Within r2SCAN ΔSCF on r2SCAN+rVV10 geometries, a surface O atom (bonded to 4 Hf; 3.6 Å below the adsorbate-free surface's top heavy atom) beside intact adsorbed HfCl4 on HfO₂ (amorphous, 6.7 surface F per nm²) (0.84 nm⁻² coverage) (remark: its lab check passed, but had no case like this; one small patch, and a learned potential made the glass; the surface is metastable, as it has a lower form; a bond of the surface opens) is found to have a binding energy Eb of the oxygen 1s level with respect to the vacuum level of the surface without adsorbates (calibrated to one measured line) of 536.12 eV, an O 1s chemical shift referenced to the substrate's own O 1s line of 0.49 eV, an initial-state contribution to the O 1s core-level shift relative to the substrate peak of 0.36 eV and a ΔBE_final(O 1s) vs. substrate peak of 0.13 eV.